According to r2SCAN, AlCu₃GaHf₂Ni (P3m1, no. 156) (at p = 7.5 GPa) has a ΔV/V of -4.353 %. According to PBEsol, CoFeNi₂Pt₂ (P-6m2, no. 187) (at p = 2 GPa) has a ΔV/V of -0.823 %. At the PBEsol level, CoFePd₆ (P4/mmm, no. 123) (at p = 10 GPa) shows a ΔV/V of -4.338 %. According to PBEsol, FeGeMn (P6₃/mmc, no. 194) (at p = 9 GPa) has a ΔV/V of -3.898 %. According to r2SCAN, CSi₃Sn₆ (I-4m2, no. 119) (at p = 4 GPa) has a ΔV/V of -5.436 %. At the HSE06+D3 level, C₆F₁₅P (R-3, no. 148) (at p = 6 GPa) shows a ΔV/V of -19.75 %. According to HSE06, BaCs₂F₂SrTe₂ (P4mm, no. 99) (at p = 6 GPa) has a ΔV/V of -15.33 %. At the r2SCAN level, Al₃Au₂Hf₃Ir (P-62m, no. 189) (at p = 12 GPa) shows a ΔV/V of -6.149 %. According to HSE06, CdF₆MgTl₂ (P4/mmm, no. 123) (at p = 3 GPa) has a ΔV/V of -3.760 %. At the HSE06 level, B₂GeMgO₆ (R-3, no. 148) (at p = 8 GPa) shows a ΔV/V of -4.390 %. According to r2SCAN+D3(BJ), S₅Se₂TeZr₄ (P3m1, no. 156) (at p = 6 GPa) has a ΔV/V of -11.46 %. At the HSE06 level, Al₅PSb₄ (I-4, no. 82) (at p = 4.5 GPa) shows a ΔV/V of -6.129 %.